Computed values

TaSn in No. 198, (001) slab, 8.1 Å film by rMS-RPBEl → WF 4.0 eV
CaAuInGa in No. 12, (100) slab, 10.4 Å film by HSEsol+SOC → WF 3.2 eV
Ca2RhZn3 in No. 194, (10-10) slab, 4.6 Å film by r²SCAN → WF 2.5 eV
ZrCu2In, (110) film, about 9 Å thick, with Co for the outermost Cu by HSE06 (remark: doubtful) → WF 4.1 eV
Au2AgZn in P4/mmm, (110) surface, 10.4 Å film by r2SCAN+SOC → WF 4.6 eV
TaCoTe2 in No. 14, 2D sheet, 1 layer by LDA → WF 4.6 eV
BaPtGa3 in No. 107, (100) slab, 13.4 Å film by r²SCAN → WF 3.5 eV
YAuAgAl in No. 216, (110) slab, 7.1 Å film by optB88-vdW → WF 3.4 eV
MgY2Ag, slab model of the (110) surface, about 10 Å thick, with Cd for the outermost Ag by rev-vdW-DF2 → WF 3.8 eV
UPt in R-3m, (11-20) surface, 8.5 Å film by r²SCAN (remark: doubtful: the cell isn't fully relaxed) → WF 2.9 eV
ZrSn2S2Se4, substitutional P on the Se site (P_Se) (site 4 of 4) in a sheet, 1 in 12 by HSE06 (remark: doubtful: the k-mesh, or the interpolation on it, may be too coarse) → WF 6.4 eV
Hf2S in No. 164, (11-20) slab, 8.5 Å film by r2SCAN+SOC → WF 3.3 eV
TiWNi2Si2 in P21/m, (010) surface, 7.2 Å film by r²SCAN → WF 4.7 eV
Ca2PF in No. 59, (010) slab, 6.4 Å film by r²SCAN → WF 2.5 eV
ZrAsS in No. 71, (100) slab, 8.9 Å film by HSE06 → WF 4.1 eV
BaPd2InGe in No. 129, (100) slab, 4.5 Å film by r2SCAN+D3(BJ)-ATM → WF 3.1 eV
Sr3Cu2Ga7 in No. 12, (100) slab, 9.1 Å film by r²SCAN → WF 3.1 eV
In2Te, slab model of the (100) surface, about 9 Å thick, with Ag for the outermost In by PBEsol → WF 4.8 eV
ZrNbN in No. 129, (100) slab, 4.9 Å film by PBEsol → WF 3.3 eV
WRuB4 in No. 187, (11-20) slab, 7.3 Å film by PBEsol → WF 4.8 eV
Ta2W, (001) film, about 10 Å thick, with Nb for the outermost Ta by LDA → WF 4.1 eV
VCo2Si3 in No. 160, (11-20) slab, 3.7 Å film by HSE06 → WF 4.6 eV
YPt5Al2 in I4/mmm, (100) surface, 4.1 Å film by PBEsol → WF 4.4 eV
Fe in No. 225, (111) slab, 9.8 Å film by PBEsol (remark: doubtful) → WF 5.3 eV; vs expt.: Fe (Im-3m): work function = 4.3 eV (single crystal, (111) face)